r2SCAN+rVV10 gives Ba2CaPt4Sb3 (P-4m2) an EFG V$_{zz}$ (Ba) of -4.47 ×10²¹ V/m², a (V$_{xx}$ − V$_{yy}$)/V$_{zz}$ at the Ba site of 0.92, an unsigned quadrupole coupling constant (QCC) of Ba of 25.5 MHz, a highest ν$_{NQR}$(Ba) of 14.4 MHz, an EFG V$_{zz}$ (Ca) of 3.52 ×10²¹ V/m² and a (V$_{xx}$ − V$_{yy}$)/V$_{zz}$ at the Ca site of 0.00.

r2SCAN+U predicts that NaCuZr$_2$F$_{11}$ (P-1, triclinic) has an EFG V$_{zz}$ (Na) of 1.42 ×10²¹ V/m², a (V$_{xx}$ − V$_{yy}$)/V$_{zz}$ at the Na site of 0.38, an unsigned quadrupole coupling constant (QCC) of Na of 3.57 MHz, a highest ν$_{NQR}$(Na) of 1.83 MHz, an EFG V$_{zz}$ (Cu) of -25.3 ×10²¹ V/m² and a (V$_{xx}$ − V$_{yy}$)/V$_{zz}$ at the Cu site of 0.35.

r2SCAN meta-GGA predicts that BaCu$_2$GeS$_4$ (P3$_1$21, trigonal) has an EFG V$_{zz}$ (Ba) of 7.34 ×10²¹ V/m², a (V$_{xx}$ − V$_{yy}$)/V$_{zz}$ at the Ba site of 0.47, an unsigned quadrupole coupling constant (QCC) of Ba of 41.9 MHz, a highest ν$_{NQR}$(Ba) of 21.7 MHz, an EFG V$_{zz}$ (Cu) of -1.93 ×10²¹ V/m² and a (V$_{xx}$ − V$_{yy}$)/V$_{zz}$ at the Cu site of 0.45.

r2SCAN meta-GGA gives Ti$_2$V$_2$Al (C2/m, monoclinic) an EFG V$_{zz}$ (Ti) of 1.90 ×10²¹ V/m², a (V$_{xx}$ − V$_{yy}$)/V$_{zz}$ at the Ti site of 0.46, an unsigned quadrupole coupling constant (QCC) of Ti of 11.3 MHz, a highest ν$_{NQR}$(Ti) of 2.38 MHz, an EFG V$_{zz}$ (V) of 2.50 ×10²¹ V/m² and a (V$_{xx}$ − V$_{yy}$)/V$_{zz}$ at the V site of 0.03.